Calculated properties

Si₀.₅Ge₀.₅(100) with OH on the Si atom and H on the Ge atom of every dimer, alternating sides along the row, band of the symmetric C-H stretch of CH3 bonded to Si (3 modes per cell) at the reacting site after the step O-H* + SiMe3(NMe2) → O-SiMe3* + HNMe2, 1.2 nm² cell by rev-vdW-DF2 (remark: one random arrangement of the alloy; the product may have lower forms) -> mean length of the stretching bonds 1.104 Å
interstitial H near the Ge(001)/Al₂O₃ interface, 0.7 Å into the amorphous Al2O3 from interface 1, the upper (001) face of Ge against Al2O3, bonded to 1 O at charge +1, bonded to 1 O at charge -1, Fermi level at the VBM of Ge, against H2 molecules by HISS (remark: one site in one model; includes a wider rearrangement of the stack; the H stays a proton, with its electrons on the stack's own atoms; not checked against measurements) -> formation energy (charge 0) 0.18 eV
BHCl2 adsorbed on Rh(100) by rev-vdW-DF2 (remark: this method missed its lab check) -> adsorption energy (negative if bound) -1.95 eV, formation energy (against HCl(g), BH3(g) and H2(g)) -3.74 eV
borosilicate glass with four B to 15 Si (modelled as Si30B8O72), reaction B-O + HCl → B-Cl + H-O of one molecule with one B-O bond, at one 1.36 Å bond picked for a low transition state, with the attacked B bonded to 3 O, and the leaving O to 1 B and 1 Si at an angle of 138° to the bond by r2SCAN+rVV10 (remark: this method missed its lab check on reaction energies; the glass is a bond-switching model; the attacked bond doesn't fully break) -> reaction energy (from the free gas and the empty glass, negative if favourable) 0.04 eV
amorphous phase of In-Ga-Zn-O with 1:4:1 cation stoichiometry, O atom (bonded to 1 In, 1 Ga and 2 Zn; 3.88 Å from the defect) at interstitial H (charge +1; as a hydroxyl; nearest metals Ga at 2.4 Å, Zn at 2.5 Å, In at 2.6 Å, In at 2.8 Å and Zn at 3.4 Å) by LAK on r2SCAN geometries (remark: such values missed their lab check; a learned potential made the glass) -> quadrupole coupling C_Q of ¹⁷O 4.08 MHz
HfZrO₄ (HZO) in Pc, Mg_Hf-V_O associate, polar orthorhombic phase, Hf and Zr in alternate (001) planes, charge -1, spin 1/2, on the O site with 2 Hf and 1 Zr at a mean 2.11 Å, about C1 symmetry, nucleus: Zr with 7 O at 2.04 to 2.28 Å, 3.54 Å from the atom with the most spin by PBEsol on HSE06 geometries (remark: the isotropic part is numerically unsure by about 3 MHz; the isotropic part lacks core polarization) -> isotropic ⁹¹Zr hyperfine coupling a -13.9 MHz
interstitial H near the interface of Si3N4 on Si(111), 1.3 Å into the amorphous Si3N4 from interface 2, bonded to 1 N at charge +1, bonded to 1 N at charge -1, Fermi level at the VBM of Si, against H2 molecules by HISS (remark: one site in one model; not checked against measurements) -> formation energy (charge +1) -0.47 eV
vapor-phase SiF₂ insertion into a bond of IrCl₃ producing Ir(SiClF₂)Cl₂ by PBE0-D3(BJ)//ωB97X-D3(BJ) (remark: the same calculation in ωB97M-V missed its lab check on transition metals' reaction enthalpies; strong spin-orbit coupling is left out) -> reaction enthalpy at 298 K -324.7 kJ/mol
gas-phase protolysis Hf(N(CH3)2)3Cp + N2H4 → Hf(N(CH3)2)2(NH2NH)Cp + HN(CH3)2 by PBE0-D3(BJ)//ωB97X-D3(BJ) (remark: the same calculation in ωB97M-V missed its lab check on activation energies) -> activation enthalpy at 298 K (from separated reactants, singlet path) 12.0 kJ/mol
gaseous Ni(allyl)(hfac), name: (allyl)(hexafluoroacetylacetonato)nickel by G0W0@ωB97X-D3(BJ)//ωB97X-D3(BJ) (remark: not checked against measurements) -> binding energy of occupied level 25 (counted from the highest, with levels of like energy grouped) 18.2 eV, binding energy of occupied level 26 (counted from the highest, with levels of like energy grouped) 18.4 eV, binding energy of occupied level 27 (counted from the highest, with levels of like energy grouped) 19.4 eV, binding energy of occupied level 28 (counted from the highest, with levels of like energy grouped) 20.4 eV, binding energy of occupied level 29 (counted from the highest, with levels of like energy grouped) 20.9 eV, binding energy of occupied level 30 (counted from the highest, with levels of like energy grouped) 22.0 eV
Pd2Si in P-62m, dissolved La, rich limits set by the pure elements or spontaneous vacancies, ignoring other compounds by RPBE on r2SCAN geometries (remark: the same calculation in r2SCAN missed its lab check; this route is in doubt) -> equilibrium activation energy of diffusion by Pd vacancies, from its most stable site (Pd-rich) 3.69 eV, equilibrium activation energy of diffusion by Pd vacancies, from its most stable site (Si-rich) 1.18 eV
SiO₂/Si(001) under 1.5% biaxial tension, Si atom (bonded to 3 Si at 2.36 to 2.40 Å; 2.1 Å from the defect's centre; 3.4 Å into the Si from the interface) at a Si vacancy (charge 0; 2.1 Å into the Si from the interface) in a stack by HSE06 (remark: one small model of the interface; atoms move off their sites) -> intrinsic-atomic-orbital (IAO) charge of Si (ground state) -0.11 e